CuZn2MnSe4 in I-42m, #121 was studied in DFT-r2SCAN, where its rms thermal displacement of Cu atoms parallel to c at 298 K equals 0.116 Å, its u_rms,⊥c(Cu, 298 K) equals 0.133 Å, its rms thermal displacement of Zn atoms parallel to c at 298 K equals 0.123 Å, its u_rms,⊥c(Zn, 298 K) equals 0.122 Å, its rms thermal displacement of Mn atoms parallel to c at 298 K equals 0.109 Å and its u_rms,⊥c(Mn, 298 K) equals 0.121 Å.